Computed values

Formula & Space group & Theory & Density of states within about 0.2 eV of the Fermi level [states/eV per atom] \\
\hline
tetragonal Bi1 Cd1 Cs1 & P4/nmm & LDA & 0.120 \\